DFT results

formula	system	theory	remark	Pt 4f7/2 XPS peak position on a Fermi-referenced binding-energy scale calibrated with one measured line [eV]	ΔEB(Pt 4f7/2) relative to the substrate line [eV]
bare Pt(111)	surface Pt atom (bonded to H and 9 Pt; level with the adsorbate-free surface's top heavy atom; one of 3 alike) beside the adsorbed product of the step RuCp2 → C10H9Ru* + H* (RuCp2 dissociates at a C-H bond of a ring), coverage 0.94 per nm²	RPBE ΔSCF on r2SCAN+rVV10 geometries	its lab check passed, but had no case like this; the program warned about the relaxation's electronic state; the product may have lower forms	70.86	-0.21